r2SCAN predicts that interstitial H near the SiO2/4H-SiC interfaces on both polar faces (4.6 Å into the 4H-SiC from interface 1, the Si face, (0001), of 4H-SiC against SiO2, bonded to 1 C + 1 Si at charge +1, bonded to 3 Si at charge -1) (remark: one site in one model; its depth differs with its charge; the same calculation in HSE06 missed its lab check) has a transition level above valence band of 4H-SiC (+1/-1) of 1.38 eV.